PBE+U predicts that CoFO3V (space group Cmc2_1) has an a of 6.191 angstrom, a b-axis length of 7.228 angstrom and a c lattice constant of 5.953 angstrom.